With r2SCAN-D4//ωB97X-D3(BJ), we obtain for the reactant-side complex (gas-phase protolysis, RuClF(CO)3 + HF → RuF2(CO)3 + HCl) (singlet state) (remark: not checked against measurements) an enthalpy at 298 K with respect to the infinitely separated reactants of -89.6 kJ/mol.
Calculations on one impact of a neutral 25 eV H atom on clean amorphous InGaZnO4 surface (perpendicular impact, aimed 0.86 Å laterally from an O atom 2.0 Å beneath the top and 1.02 Å from a Zn atom 2.0 Å beneath the top, 0 K slab, at the instant of greatest force on the projectile) with r2SCAN+rVV10 on r2SCAN geometries (remark: not checked against measurements; one trajectory, not a mean; a learned potential made the glass) yield an E_pot − E_pot(slab at rest, projectile at ∞) of 3.62 eV.
Calculations on the band of the bend of OH bonded to Si (mixed with the Si-O stretch of OH bonded to Si; motion of the slab's own bonds; 4 modes per cell) at the reacting site before the step O-H* + HfCp2Cl2 → O-Hf(C5H5)2Cl* + HCl on α-cristobalite SiO2(101) surface with 4.9 single silanol groups per nm² (A_cell = 1.6 nm²) with rev-vdW-DF2 (remark: not checked against measurements) yield an out-of-plane IR intensity per cell of 44 km/mol.
With HSE06 on r2SCAN geometries, we obtain for Ge (Fd-3m) with Mg on 1.56% of the Ge sites (6.8×10²⁰ cm⁻³) (periodic array of neutral dopants, at the undoped r2SCAN lattice, no spin-orbit coupling, conduction band edge taken at L) (remark: this method missed its lab check) a shift of the absorption onset to higher energy on adding as many holes to the rigid bands of the undoped host of 0.883 eV, an optical mass m_opt of the pristine host in the rigid-band approximation (RBA) at equivalent hole doping of 0.318 m0 and an unscreened ħω_p (undoped host, rigid bands, same hole concentration) of 2.44 eV.
With RPBE//rev-vdW-DF2, we obtain for the reaction NiCp(NO)* → Ni(cyclo[CCHCHCHCH])(NO)* + H* on Ni/Si-terminated NiSi(010) (axes b < a < c) (remark: this method puts whole depositions too far uphill; an adsorbate's ring lies on the surface, and has nearly left its metal) a ΔEr (each adsorbed species calculated separately) of 0.33 eV.
With r2SCAN+rVV10, we obtain for the reaction Si-O + H2S → Si-SH + H-O of one molecule with one Si-O bond in a-SiO2 (1 OH per 6 Si, Si36O75H6 supercell) (one representative site, d(Si–O) = 1.59 Å, ∠Si–O–Si = 172°, attacked Si bound to 4 O, leaving O to 2 Si) (remark: the glass is a bond-switching model) a zero-point contribution to the precursor-state energy (referenced to the gas-phase molecule and pristine glass) of 0.09 eV.
Calculations on Ge-H scission in the SiGe cluster model Ge(SiH3)3-H by H2O, assisted by NH3, in water (3 extra explicit H2O, [etchant] = 1 M, direct route, no adduct) with PBE0-D3(BJ)/SMD//B3LYP-D4 (remark: this method missed its lab check) yield a ΔG(separated reactants → reactant complex) at 25 °C of 25.4 kJ/mol, a Gibbs energy of the activated complex minus that of the isolated reactants at 25 °C (Ge–O formation and Ge–H rupture with transfer of hydrogen) of 134.0 kJ/mol and a relative Gibbs energy of the post-reaction complex (25 °C, separated reactants as zero) of 39.0 kJ/mol.
With harmonic transition-state theory on RPBE//rev-vdW-DF2, we obtain for the reaction Al(CH3)2Cl2* + RuCl(CO)3* → Ru(CH3)Cl(CO)3* + Al(CH3)Cl2* on Al/Ru-terminated RuAl(110) (remark: the barrier may be far too high, as the path may not begin at the reactant's lowest pose; the path may not begin at the reactant's pose) a log10 of the site-normalized backward rate constant in s⁻¹ at unit coverages, 300 °C of -7.7.
Calculations on vacancy-mediated germanium diffusion in cubic RuTi (Pm-3m) (at a Ti lattice site with a paired Ti vacancy, rich limits bounded by the pure elements or by spontaneously forming vacancies, no competing compounds included) with RPBE on r2SCAN geometries (remark: the same calculation in r2SCAN missed its lab check; an upper bound; diffusion in real samples may be far faster) yield a diffusion activation energy at the equilibrium vacancy concentration under Ru-rich conditions of 4.39 eV and a diffusion activation energy at the equilibrium vacancy concentration under Ti-rich conditions of 5.87 eV.
With r2SCAN on HSE06 geometries, we obtain for Se on P's site next to a vacancy of P in zinc-blende InP (F-43m) (charge +1, spin 1/2, about C1 symmetry, nucleus: In with 3 P at 2.55 to 2.60 Å and 1 In at 3.14 Å, with the most spin) (remark: this charge is never the stable one; the isotropic part lacks core polarization; in a test radical the isotropic part was over 25% off the all-electron value) a Fermi contact hyperfine parameter a of ¹¹⁵In of 1518 MHz and a ¹¹⁵In anisotropic HF coupling A_aniso (A∥ = A_iso + 2A_aniso) of 74.3 MHz.
With binary-encounter-Bethe (BEB) theory on Hartree-Fock orbitals with an ωB97M-V threshold, we obtain for gaseous SnMe2(vinyl) (name: dimethyl(vinyl)tin) (remark: this method missed its lab check) a total electron ionization (EI) cross-section maximum of 15.2 Å².
With r2SCAN+rVV10, we obtain for a Si atom (in Cl3Si; bonded to 3 Cl, and to Pt of the surface) of reacted SiHCl3 (split into Cl3Si (on Pt) and H (on Pt)) on adsorbate-free Pt (111) facet (coverage = 0.94/nm2) (remark: other products may be lower) a shortest Si–Cl bond of 2.05 Å, a largest bond length d(Si–Cl) of 2.11 Å, a length of the Si-Pt bond to the substrate of 2.24 Å and a vertical distance above the highest heavy atom of the adsorbate-free surface of 2.3 Å.
With DFT-r2SCAN, we obtain for an O atom (bonded to 3 In at 2.08 to 2.18 Å) in In-Zn-O in the amorphous phase (In:Zn at. ratio 2:1) (no defects, quench #8) (remark: such values missed their lab check; a learned potential made the glass) a ¹⁷O NMR quadrupolar coupling parameter C_Q of 3.11 MHz and an asymmetry parameter of the nuclear quadrupole interaction of 0.70.
With DFT-r2SCAN, we obtain for an O atom (bonded to 2 In and 2 Zn; 2.46 Å from the defect) at an O vacancy with one H 2.1 Å away (charge -1; as H on metal; the missing O was bonded to 1 Ga and 3 Zn; the metals nearest to the vacant site are Ga at 1.5 Å, Zn at 1.7 Å, Zn at 1.8 Å, Zn at 2.0 Å and Zn at 3.3 Å) in a-In–Ga–Zn–O with cation ratio In:Ga:Zn = 1:1:2 (remark: not checked against measurements; a learned potential made the glass; it may ionize in a larger cell; metals trap two of the electrons, and in HSE06 such forms are almost never as stable as charge +1; without the cell's charged background, about 0.2 eV higher per unit of positive charge; with the core hole its sign may differ) an O 1s binding energy shift in the initial-state approximation, relative to the O mean in the pristine film of -0.10 eV and an initial-state chemical shift of the O 1s XPS binding energy from the same atom's defect-free value of -0.18 eV.
With r2SCAN ΔSCF on r2SCAN+rVV10 geometries, we obtain for a surface O atom (bonded to H and 2 Zn; 1.9 Å below the adsorbate-free surface's top heavy atom) beside reacted hexafluoroacetylacetone (enol) (split into C5HF6O2 (on Zn) and H (on O)) on wurtzite ZnO(10-10) face after fluorination to 11.9 F atoms per nm² (coverage = 0.75/nm2) (remark: its lab check passed, but had no case like this; the surface is metastable, as it has a lower form; other products may be lower) an EB(O 1s) (adsorbate-free surface E_vac = 0, calibrated to one experimental line) of 538.78 eV, an EB(O 1s) − EB(substrate O 1s) of 1.61 eV, an initial-state contribution to the O 1s core-level shift relative to the substrate peak of 0.62 eV and a screening component of the substrate-referenced oxygen 1s binding-energy shift of 0.99 eV.
With DFT-HSE06, we obtain for the Au_{i} defect in monoclinic arsenic triselenide (C2/m) (remark: a lower state may be missing; spin-orbit coupling matters here, and is left out; less sure for a partly filled d or f shell; a charge may not be stable; this method missed its lab check) a (3+/+) level relative to the valence band maximum of 0.09 eV and a (3+/+) level's depth below the conduction band minimum of 0.93 eV.
With r2SCAN+rVV10, we obtain for the ligand transfer F* + BCl3 → Cl* + BFCl2, which hands Cl to a top La atom (originally bonded to 9 F; already with 1 Cl in place of as many F) on LaF3(0001) slab (A = 1.33 nm² per surface cell) (remark: not checked against measurements; other bonds change too) an overall reaction energy, separated reactants to separated products of -0.74 eV, a final-state energy before desorption, relative to the separated reactants of -1.15 eV and a desorption energy of the gaseous reaction product of 0.41 eV.
Calculations on the gas-phase dissociative electron attachment e⁻ + Ti(OMe)4(AsH3) → Ti(OMe)3(AsH3) + OCH3⁻ with r2SCAN-D4//ωB97X-D3(BJ) (remark: not checked against measurements) yield a thermodynamic energy threshold E_thr at 0 K of 2.80 eV.
Calculations on the Rh_{i} defect in hexagonal gallium nitride (charge 0, spin 1/2, about C1 symmetry, nucleus: Ga with 4 N at 1.91 to 1.95 Å, 4.16 Å from the atom with the most spin) with r2SCAN on HSE06 geometries (remark: the isotropic part lacks core polarization; in a test radical the isotropic part was over 25% off the all-electron value) yield an isotropic hf interaction constant a of ⁶⁹Ga of 69.9 MHz and a dipolar hyperfine coupling T(⁶⁹Ga) (A∥ = A_iso + 2T) of 5.24 MHz.
With RPBE at r2SCAN's lattice, we obtain for Cl on Te's site next to Na on Cd's site in zinc-blende CdTe (F-43m) (charge 0, C3v symmetry) (remark: the cell may be too small) a d(Cl–Na) at the defect (64-atom host supercell, 1 k-point) of 2.656 Å.
With r2SCAN+rVV10, we obtain for polar o-HfO2 with 6.25% of the cations replaced by Lu and 1.56% of the O sites left vacant as compensation (in-plane cell vectors of the polar phase's (111) plane scaled by +2% biaxial strain, own orientation of lowest energy, one special quasi-random Hf30Lu2O63 cell) (remark: not checked against measurements) a shortest pseudocubic lattice parameter of 5.071 Å, an intermediate edge length of the pseudocubic cell of 5.103 Å and a pseudocubic long-axis length of 5.281 Å.
Calculations on thermal ALD of Ti5Si3 on Si/Ti-terminated Ti5Si3(0001) from Ti(CH3)Cl3, then SiH2I2 (doses: 10 Pa for 2 s then 100 Pa for 10 s, with 5 s purges) with a mean-field microkinetic model on optB88-vdW//rev-vdW-DF2 (worse than guessing on published processes) (remark: this model missed its lab check; growth from the precursor alone may be false; the model has no sink for the precursor's carbon, so any that stays limits growth; saturation is unsure, as dense layers rebuild the surface; no growth of Ti5Si3, with solid TiC favoured; that may be false, as this functional puts deposition too far uphill) yield a net growth per cycle (GPC) of Si at 100 °C of 0.00 atoms/nm² and a net growth per cycle (GPC) of Ti at 100 °C of 0.00 atoms/nm².
With PBEsol on HSE06 geometries, we obtain for the S_{Si}–S_{Si} center in silicon-I (charge +1, spin 1/2, about D3d symmetry, nucleus: Si with 1 S at 2.30 Å and 3 Si at 2.33 to 2.36 Å, with the most spin, mean of 6 alike) (remark: probably depends on the cell's size; sensitive to the k-mesh; the isotropic part lacks core polarization) a ²⁹Si Fermi contact term of -11.9 MHz and an anisotropic ²⁹Si hyperfine constant b (A∥ = a + 2b) of -4.32 MHz.
With DFT-r2SCAN, we obtain for the Pt_{Al} defect in wurtzite aluminum nitride (P6_3mc) (total spin moment of 3 μB in the 0 charge state and 2 μB in the -1 charge state) (remark: this method missed its lab check) an acceptor ionization energy (0/-) of 2.38 eV and a (0/-) level's depth below the conduction band minimum of 2.53 eV.